Computed values

With r²SCAN+rVV10, we obtain for Sr₂Fe₂OS₂Cl₂ (I4/mmm) a DOS within ~0.2 eV of EF of 0.321 states/eV per atom, a degree of spin polarisation around EF of -99.43 % and a maximum spin magnetic moment on a single atom of 3.497 μB.

With HSEsol, we obtain for Ta₂AuZn (P4/mmm) a DOS within ~0.2 eV of EF of 0.428 states/eV per atom, a Fermi velocity averaged over the Fermi surface of 7.242 10⁵ m/s, a Hill shear modulus of 83.80 GPa, a polycrystalline Young's modulus (Hill) of 219.9 GPa, an elastic tensor component C11 of 329.0 GPa and an elastic tensor component C12 of 94.18 GPa.

Calculations on Sc₄Co (I4/m) (under biaxial strain of +0.5% in the (100) plane) with DFT (PBEsol) yield a DOS within ~0.2 eV of EF of 1.212 states/eV per atom, a ΔE vs. the undeformed cell of 0.237 meV/atom and an average in-plane normal stress (+ tensile, − compressive) of 0.393 GPa.

With v2-sregTM, we obtain for Sc3Zn2Ga (P-3m1) a DOS within ~0.2 eV of EF of 0.742 states/eV per atom.

With optB86b-vdW, we obtain for D022 TaAl3 (I4/mmm) (+2% biaxial strain in the (001) plane) a DOS within ~0.2 eV of EF of 0.177 states/eV per atom, a Fermi velocity averaged over the Fermi surface of 3.076 10⁵ m/s, a ΔE vs. the undeformed cell of 12.06 meV/atom and an average in-plane normal stress (+ tensile, − compressive) of 5.908 GPa.

Calculations on Zr₂CrAu (Fm3̄m) (using the Zr₂MoAu cell parameters) with r2SCAN meta-GGA yield a DOS within ~0.2 eV of EF of 0.909 states/eV per atom, a Fermi velocity averaged over the Fermi surface of 3.463 10⁵ m/s, a degree of spin polarisation around EF of -16.79 % and a maximum spin magnetic moment on a single atom of 3.510 μB.

With r2SCAN meta-GGA, we obtain for BaIr2Cu (R3m) a DOS within ~0.2 eV of EF of 1.022 states/eV per atom and a Fermi velocity averaged over the Fermi surface of 2.479 10⁵ m/s.

With HISS, we obtain for Ti₄LiAg (P4/mmm) a DOS within ~0.2 eV of EF of 0.366 states/eV per atom.

With DFT-LDA, we obtain for SrC6 (R-3m) a DOS within ~0.2 eV of EF of 0.223 states/eV per atom, a Hill shear modulus of 95.29 GPa, a polycrystalline Young's modulus (Hill) of 236.7 GPa, an elastic tensor component C11 of 675.7 GPa, an elastic tensor component C12 of 96.55 GPa and an elastic tensor component C13 of 29.87 GPa.

With optB86b-vdW, we obtain for Cu₂MoBr₆ (R3̄) (+2.4% (0001) biaxial strain, out-of-plane dimension fixed) a DOS within ~0.2 eV of EF of 0.529 states/eV per atom, a degree of spin polarisation around EF of 99.27 % and a maximum spin magnetic moment on a single atom of 1.807 μB.

Calculations on Sr2Ru2NiIrAs4 (C222) (-3.6% biaxial strain in the (010) plane, other dimensions held) with HISS yield a DOS within ~0.2 eV of EF of 0.260 states/eV per atom, a ΔE vs. the undeformed cell of 48.29 meV/atom and an average in-plane normal stress (+ tensile, − compressive) of -12.19 GPa.

With MS2, we obtain for In3N2As (P3m1) a DOS within ~0.2 eV of EF of 0.148 states/eV per atom.

With DFT-LDA, we obtain for TiTaCu₂ (P2/m) a DOS within ~0.2 eV of EF of 0.770 states/eV per atom and a Fermi velocity averaged over the Fermi surface of 3.963 10⁵ m/s.

Calculations on V₂CuGa (P4/mmm) with LDA (VWN) yield a DOS within ~0.2 eV of EF of 0.918 states/eV per atom and a Fermi velocity averaged over the Fermi surface of 3.049 10⁵ m/s.

Calculations on Zr₄CN (I4̄m2) (using the Ti₄CN cell parameters) with HISS yield a DOS within ~0.2 eV of EF of 0.333 states/eV per atom.

With DFT (PBEsol), we obtain for zirconium carbosulfide MAX phase (+3% (101̄0) biaxial strain, out-of-plane dimension fixed) a DOS within ~0.2 eV of EF of 0.214 states/eV per atom, a ΔE vs. the undeformed cell of 34.70 meV/atom and an average in-plane normal stress (+ tensile, − compressive) of 11.47 GPa.